DFT results

## rutile MnF$_2$ (P4$_2$/mnm, #136), $\mathrm{Va_{F}}^{×}$, 24-atom supercell
DFT (r2SCAN) results
net spin magnetic moment per cell: 1 μB
highest spin magnetic moment among all atomic sites: 4.272 μB

## PtAgIrAu3 (P4mm)
DFT (r2SCAN) results
near-Fermi-level density of states (DOS, window half-width ≈ 0.4 eV): 0.656 states/eV per atom

## TiHf$_2$CN$_2$ (P3m1, #156), $\mathrm{Cl_{C}}$, substituted fraction x = 1/4
DFT (LDA) results
remark: doubtful: it includes the strain energy of another functional's geometry
substitution energy E$_{sub}$: 1.4 eV

## PbSnGe$_2$Si$_{20}$ (P1, #1)
DFT (PBE) results
remark: doubtful: it includes the strain energy of another functional's geometry
formation enthalpy: 0.1 eV per atom

## CdZnMg$_8$O$_{10}$ (R-3m, #166)
DFT (PBE) results
volume per atom: 10 Å³ per atom

## GaSc$_4$YN$_6$ (P2/m, #10), $\mathrm{C_{N}}$ (site 2 of 4), substituted fraction x = 1/12
DFT (LDA) results
calculated E$_{LUMO}$ − E$_{HOMO}$: 0.000 eV

## ZnCdSb$_4$(110) slab (F222, #22), film thickness 9.2 Å
DFT (PBE) results
surface formation energy: 0.4 J m⁻²

## MnP-type PdSi(100) slab (Pnma, #62), film thickness 11.1 Å
rev-vdW-DF2 results
remark: doubtful: it includes the strain energy of another functional's geometry
surface formation energy: 1.8 J m⁻²

## Ge$_5$Si$_3$ (P3m1, #156), $\mathrm{O_{i}}^{×}$, 48-atom supercell
DFT (PBEsol) results
maximum host-atom displacement: 0.595 angstrom

## Sn$_4$Cu$_3$O$_{12}$ (Im-3, #204)
hybrid DFT (HSE06) results
highest spin magnetic moment among all atomic sites: 0.351 μB

## rhombohedral Al$_4$C$_3$(11-20) slab, film thickness 6.6 Å
PBE+D3(BJ) results
ionisation energy: 4.6 eV

## Fe2CoNi (Cm), (010) surface, 5.0 Å film
r²SCAN+rVV10 results
total magnetic moment per atom: 2.2 μB per atom

## CrTiC$_2$(11-20) slab (R-3m, #166), film thickness 8.8 Å
DFT (LDA) results
remark: doubtful
near-Fermi-level density of states (DOS, window half-width ≈ 0.2 eV): 0.461 states/eV per atom

## SnZrMg$_4$O$_8$ (P2/m, #10), $\mathrm{Bi_{Mg}}$ (site 2 of 2), x_Bi = 25%
hybrid DFT (HSE06) results
calculated E$_{LUMO}$ − E$_{HOMO}$: 0.000 eV

## In$_4$PAsSb$_2$ (I-4, #82), $\mathrm{Sn_{Sb}}$ (site 1 of 2), substituted fraction x = 1/8
DFT (r2SCAN) results
a: 6.313 angstrom
lattice constant c: 12.41 angstrom
mean dopant-site bond length (CN = 4): 2.787 angstrom
ΔV$_{atom}$/V$_{atom}$: 0.030 %

## AgCl (R-3m), under -3% of biaxial strain in the (111) plane
DFT (PBE) results
a: 3.845 angstrom
lattice constant c: 10.14 angstrom

## elpasolite ScKCs$_2$Cl$_6$, $\mathrm{K_{Cs}}^{×}$, vs. pure elements, 30 atoms/cell
PET-OMAD-S+D3(BJ) (machine-learned potential) results
formation enthalpy: 0.6 eV

## Ga2AlP2Sb (Imm2), Fe substituting for Ga (next to 2 P and 2 Sb), under -2.25% of biaxial strain in the (001) plane ({001} on the underlying tetragonal axes), 1 in 10
DFT (PBEsol) results
remark: doubtful: the moment doesn't fit the electron count, so bands are partly filled on this k-mesh
net spin magnetic moment per cell: 2.624 μB
highest spin magnetic moment among all atomic sites: 1.986 μB

## Laves phase CsBi2 (Fd-3m), Sn substituting for Bi, 1 in 16
DFT (PBE) results
remark: doubtful
near-Fermi-level density of states (DOS, window half-width ≈ 0.4 eV): 0.387 states/eV per atom

## Zn$_4$MgTe$_5$ (R3m, #160)
PET-OMAD-S (machine-learned potential) results
lowest zone-center optical phonon frequency (negative if imaginary): 26.55 cm-1

## Rb$_5$H$_4$Cl (I4/mmm, #139)
DFT (r2SCAN) results
calculated E$_g$ (direct): 3.214 eV

## VMoS$_3$Te (P3m1, #156), $\mathrm{Te_{S}}^{×}$ (site 3 of 3), vs. pure elements, 24 atoms/cell
PBE+D3(BJ) results
formation enthalpy: 1.0 eV

## GaIn$_2$Sb$_3$(010) slab (Imm2, #44), film thickness 20.7 Å
PW91 results
remark: doubtful: the gap is so narrow that the bands may be crossed or inverted
calculated energy band gap: 0.1 eV

## AlMo$_3$(010) slab (Immm, #71), film thickness 4.4 Å
DFT (PBEsol) results
surface formation energy: 2.6 J m⁻²

## Ge$_5$C$_3$ (P-43m, #215)
GFN1-xTB (tight binding) results
bulk modulus B: 121 GPa

## TaWMo2 (Fm-3m), (110) surface, 4.5 Å film
DFT (PBEsol) results
mean nearest-neighbor separation: 2.580 angstrom
vertical distance between the film's topmost and bottommost nuclei: 2.285 angstrom
shortest nearest-neighbor distance: 2.554 angstrom

## InGaS2 (P63mc), sheet, 3 layers
DFT (LDA) results
calculated E$_g$ (direct): 1.015 eV

## Bi$_2$GeO$_5$ (Cmc2$_1$, #36), $\mathrm{F_{i}}^{×}$, vs. pure elements, 32 atoms/cell
r²SCAN+rVV10 results
remark: doubtful: it includes the strain energy of another functional's geometry
formation enthalpy: -1.0 eV

## BiSbSTe$_2$(010) slab (Cm, #8), film thickness 4.2 Å
DFT (PBEsol) results
electron affinity χ: 3.7 eV

## Ir$_3$Zr, (111) surface slab, approx. thickness 9 Å, Al instead of the outermost Ir
DFT (PBE) results
near-Fermi-level density of states (DOS, window half-width ≈ 0.2 eV): 0.534 states/eV per atom

## ThB$_6$(311) slab (Pm-3m, #221), film thickness 6.2 Å
r²SCAN+D4 results
calculated energy band gap: 0.0 eV
measured: bulk ThB6 (CaB6 type, Pm-3m): band gap 0 eV (a metal, no gap)

## monteponite (CdO), (001) surface, film thickness 7.2 Å
SevenNet-0 (machine-learned potential) results
surface formation energy: 0.5 J m⁻²
measured: CdO (Fm-3m): mean surface energy 0.5 J/m² (rough surface enthalpy from heat of dissolution of powder, heat of solution calorimetry)